compound	system	theory	remark	energy to remove a neutral HfCl fragment to infinity without any relaxation [eV]
surface-chlorinated monoclinic HfO2(-111), Cl coverage 2.3 terminal + 6.9 bridging per nm²	recoil ejection of HfCl from the surface, Hf at z_top − 2.16 Å (z_top = highest atom), HfCl kicked as one unit along the outward normal with its shared ligands, bonded to the surface via 4 Hf-O, 2 Hf-Cl and 2 Cl-Hf, A = 1.31 nm², T = 0 K	RPBE on r²SCAN geometries	not checked against measurements	16.14